Compound; Space group; Case; Method; Density of states within about 0.4 eV of the Fermi energy [states/eV per atom]
L12 Pt₃In; -; Au substituting for In, site fraction 1/8; HSE06 hybrid DFT; 0.621
tetragonal LaSnSe; I4/mmm; neutral native Se interstitial, 30-atom supercell; HSE06 hybrid DFT; 0.190